DFT results

With r2SCAN, we obtain for Zr4InC2Bi [#187] a reflectance (450 nm) of 40 %, a reflectance (550 nm) of 55 %, a reflectance (633 nm) of 52 % and a reflectance (650 nm) of 52 %.
Calculations on Ag6AuIn [P-6m2] with r2SCAN yield a reflectance (450 nm) of 73 %, a reflectance (550 nm) of 86 %, a reflectance (633 nm) of 89 % and a reflectance (650 nm) of 89 %.
Calculations on Y4In2CN [#164] with r2SCAN yield a reflectance (450 nm) of 42 %, a reflectance (550 nm) of 45 %, a reflectance (633 nm) of 50 % and a reflectance (650 nm) of 51 %.
Calculations on Ag6Al5 [#8] with r2SCAN yield a reflectance (450 nm) of 74 %, a reflectance (550 nm) of 77 %, a reflectance (633 nm) of 78 % and a reflectance (650 nm) of 78 %.
Calculations on La2NiRh3Sn4 [#115] with r2SCAN yield a reflectance (450 nm) of 40 %, a reflectance (550 nm) of 49 %, a reflectance (633 nm) of 48 % and a reflectance (650 nm) of 48 %.
With r2SCAN, we obtain for Y4Al5Si2 [#10] a reflectance (450 nm) of 52 %, a reflectance (550 nm) of 51 %, a reflectance (633 nm) of 54 % and a reflectance (650 nm) of 54 %.
With r2SCAN, we obtain for Mg5Pt [#63] a reflectance (450 nm) of 79 %, a reflectance (550 nm) of 83 %, a reflectance (633 nm) of 84 % and a reflectance (650 nm) of 84 %.
Calculations on Mg4Cu3 [I4/mmm] with r2SCAN yield a reflectance (450 nm) of 76 %, a reflectance (550 nm) of 78 %, a reflectance (633 nm) of 77 % and a reflectance (650 nm) of 78 %.
With r2SCAN, we obtain for Sm3AlC [Pm-3m] a reflectance (450 nm) of 58 %, a reflectance (550 nm) of 46 %, a reflectance (633 nm) of 49 % and a reflectance (650 nm) of 49 %.
With r2SCAN, we obtain for Ca2HfZrAs4 [#10] a reflectance (450 nm) of 27 %, a reflectance (550 nm) of 43 %, a reflectance (633 nm) of 47 % and a reflectance (650 nm) of 47 %.
With r2SCAN, we obtain for MnFeCoSi [#216] a reflectance (450 nm) of 54 %, a reflectance (550 nm) of 44 %, a reflectance (633 nm) of 45 % and a reflectance (650 nm) of 45 %.
With r2SCAN, we obtain for SrCuAu4Sn2 [R-3m] a reflectance (450 nm) of 54 %, a reflectance (550 nm) of 60 %, a reflectance (633 nm) of 70 % and a reflectance (650 nm) of 71 %.